First-principles data

When the initial uptake of tricarbonyl(trimethylenemethane)ruthenium after the inhibitor butanal (100 Pa; a layer with a one-molecule gap in each cell wherever it stays) on bare TiN(100) versus amorphous Si3N4 with 4.3 NH2 and 4.3 NH per nm² (precursor at 10 Pa) is calculated with transition-state theory on rev-vdW-DF2//r2SCAN+rVV10 (no better than guessing on published processes) (remark: this method missed its lab check on sticking probabilities; first steps on ideal surfaces, not a film's selectivity; one patch of a glass that a learned potential made; the limits are for a further step that takes 1 s or no time; the slab has a lower form; this approach missed its lab check on selectivity; uptake on TiN(100) is rough), the lower bound on log10 of the TiN(100):Si3N4 uptake-rate ratio at 150 °C is -21.9, the lower bound on log10 of the TiN(100):Si3N4 uptake-rate ratio at 250 °C is -18.0, the lower bound on log10 of the TiN(100):Si3N4 uptake-rate ratio at 350 °C is -15.4, the upper limit of the base-10 logarithm of the uptake rate on TiN(100) relative to Si3N4 at 150 °C is -16.7, the upper limit of the base-10 logarithm of the uptake rate on TiN(100) relative to Si3N4 at 250 °C is -12.5 and the upper limit of the base-10 logarithm of the uptake rate on TiN(100) relative to Si3N4 at 350 °C is -10.9.